crystal, space group, method, remark, ΔE_f [eV per atom], observed
orthorhombic HfSSe, Pnma, SevenNet-l3i5 (machine-learned potential), -, -1.37, -
monoclinic SnBaK4Se2Te2, Pm, r²SCAN, -, -1.20, -
δ′-NbN, P6_3/mmc, PBEsol, -, -1.32, NbN (phase not stated): formation enthalpy -237.7 kJ/mol (298 K)
rhombohedral ordered Zn0.75Cd0.25, R-3m, HSE06, doubtful: it includes the strain energy of another functional's geometry, 0.08, -
Ga4B2As3Sb3, P3m1, r2SCAN+SOC, -, 0.10, -
rhombohedral SnPdAu2, R3m, HSE06, -, -0.14, -
monoclinic ThCs2Cl4Br2, C2/m, r2SCAN+D3(BJ)+SOC, -, -2.47, -
InY2Ag, P4/mmm, HSE06, -, -0.51, -
zircon-type VScO4, -, revTPSS, doubtful: it includes the strain energy of another functional's geometry, -2.81, -
tetragonal Ni4CaAsP2, P4/mmm, AM05, -, -0.68, -
In3GaAl2P4As2, Cm, PBEsol, -, -0.33, -
Ba2HgCu, R3m, AM05, -, -0.20, -
tetragonal HgNiYSi2, I-4m2, SOGGA, -, -0.53, -
La3C, R-3m, PBEsol, -, -0.01, -
orthorhombic Hf2CdMgO6, Amm2, BEEF-vdW, -, -2.79, -
monoclinic Hf4SnO9, C2, r²SCAN, -, -3.21, -
rhombohedral RuNb2Ti2, R-3m, r²SCAN, -, -0.23, -
tetragonal ordered Ta0.375Nb0.625, P4/mmm, HSE06, -, 0.00, -
rhombohedral AlSe, R-3m, PET-OMAD-S (machine-learned potential), doubtful: it includes the strain energy of another functional's geometry, -0.66, -
cubic Lu2SrO4, Fd-3m, r²SCAN, -, -3.60, -
cubic BiPbAu, F-43m, MACE-MPA-0 (machine-learned potential), -, -0.08, -
rhombohedral NiCoYLaSe6, R3, PET-OMat-S (machine-learned potential), -, -0.97, -
rhombohedral Zn3Ca2O5, R3m, r²SCAN, -, -2.08, -
rhombohedral Al4Ga4NAs7, R3m, r²SCAN, -, -0.45, -
ScAl2N3, Imm2, PET-OMAD-S (machine-learned potential), -, -1.50, -
cubic SnAuCd, F-43m, PBEsol, -, -0.21, -
tetragonal AlGaBaSe4, P4/nbm, r²SCAN, -, -1.40, -
cubic ordered Sn0.75Ge0.25, Fm-3m, HSE06, -, 0.28, -
rhombohedral LuOH, R-3m, PBEsol, -, -2.29, -
orthorhombic Al2GaAs3, C222_1, PBEsol, -, -0.39, -
trigonal Ta6CN5, P-31m, r²SCAN, -, -1.16, -
Ca3InO, Pm-3m, SevenNet-0 (machine-learned potential), -, -1.52, -